DFT results

## β-Si3N4(0001) with 6.0 F and 6.0 NH per nm², one impact of a neutral 25 eV Ar atom, incident along the normal, on a line that passes 0.15 Å from H 0.7 Å above the top and 0.52 Å from N 0.2 Å below the top, slab at 0 K, depths below the host's highest atom, negative above it
r2SCAN molecular dynamics results
remark: the slab is thin for this impact; one trajectory, not a mean
depth of the impinging particle after 40.6 fs of simulation time: -0.52 Å
depth of the impinging particle after 74 fs of simulation time: -0.32 Å
depth of the impinging particle after 102.5 fs of simulation time: -0.83 Å
depth of the impinging particle after 123.4 fs of simulation time: -1.39 Å
depth of the impinging particle after 161 fs of simulation time: -2.55 Å
depth of the impinging particle after 178.7 fs of simulation time: -3.12 Å

## adsorbate-free W(100), one impact of a neutral 25 eV He atom, incidence along the surface normal, impact parameters of 1.81 Å and 1.89 Å with respect to two first-layer W atoms, surface temperature 0 K, depth counted downward from the top host atom
r2SCAN molecular dynamics results
remark: one trajectory, not a mean
depth of the impinging particle after 169.1 fs of simulation time: -3.48 Å

## freestanding monolayer h-BN, one impact of a neutral 35 eV Ar atom, 0° incidence (along the surface normal), flight line 0.71 Å from B and 0.73 Å from N in the top plane, slab temperature 0 K, depth = distance below the highest host atom, negative if above
r2SCAN molecular dynamics results
remark: one trajectory, not a mean
depth of the impinging particle after 64.5 fs of simulation time: -0.52 Å
depth of the impinging particle after 105 fs of simulation time: -0.92 Å
depth of the impinging particle after 141.1 fs of simulation time: -1.44 Å
depth of the impinging particle after 176 fs of simulation time: -2.01 Å
depth of the impinging particle after 208 fs of simulation time: -2.56 Å

## bare (100)-oriented TiN surface, one impact of a neutral 50 eV Ar atom, incident perpendicular to a 0 K slab, targeted 0.1 Å from the middle of the widest opening between the top atoms, undeflected path passing 1.40 Å from one top N atom and 1.58 Å from another, depths positive below and negative above the uppermost host atom
r2SCAN molecular dynamics results
remark: one trajectory, not a mean
depth of the impinging particle after 29.7 fs of simulation time: 0.03 Å
depth of the impinging particle after 94.5 fs of simulation time: 0.28 Å
depth of the impinging particle after 137.8 fs of simulation time: -1.58 Å
depth of the impinging particle after 159.8 fs of simulation time: -2.87 Å
depth of the impinging particle after 190.6 fs of simulation time: -4.78 Å

## Cl-covered Si0.5Ge0.5(100)(2×1) (two Cl per dimer, one on each atom), one impact of a neutral 25 eV Ne atom, normal incidence, aimed 0.1 Å from the highest Si atom, on a line passing 0.64 Å from an Cl 1.9 Å above the top and 0.10 Å from an Si at the top, slab at 0 K, depths below the host's highest atom, negative above it
r2SCAN molecular dynamics results
remark: one trajectory, not a mean
depth of the impinging particle after 0.8 fs of simulation time: -5.06 Å
depth of the impinging particle after 5 fs of simulation time: -4.41 Å
depth of the impinging particle after 9.3 fs of simulation time: -3.76 Å
depth of the impinging particle after 14 fs of simulation time: -3.13 Å
depth of the impinging particle after 16.5 fs of simulation time: -2.90 Å
depth of the impinging particle after 22.2 fs of simulation time: -2.66 Å

## rearranged form of amorphous SiO2 with F, one impact of a neutral 35 eV Ar atom, incident along the normal, aimed at a point 0.1 Å from the highest Si atom, on a line that passes 0.89 Å from F 0.8 Å above the top and 0.10 Å from Si 0.4 Å below the top, slab at 0 K, depths below the host's highest atom, negative above it
r2SCAN molecular dynamics results
remark: one trajectory, not a mean; a learned potential made the glass
depth of the impinging particle after 1 fs of simulation time: -3.96 Å
depth of the impinging particle after 6 fs of simulation time: -3.31 Å
depth of the impinging particle after 11 fs of simulation time: -2.67 Å
depth of the impinging particle after 16.4 fs of simulation time: -2.02 Å
depth of the impinging particle after 17.5 fs of simulation time: -1.90 Å
depth of the impinging particle after 23.9 fs of simulation time: -1.35 Å